Simulation summary

We ran DFT (r2SCAN) on Fe6Ge2Si (No. 189) and found that its energy of formation is -0.08 eV/atom.
We ran DFT (PBEsol) on AgAl2Au (No. 2) and found that its energy of formation is -0.26 eV/atom.
We ran PET-MAD-S 1.6+D3(BJ) (machine-learned potential) on an isolated sheet of HfSSe3Zr (No. 8) (1 layer thick) and found that its energy of formation is -1.56 eV/atom.
We ran r²SCAN-L on Cr2Rh3 (I4/mmm) (remark: doubtful: it includes the strain energy of another functional's geometry) and found that its energy of formation is -0.01 eV/atom.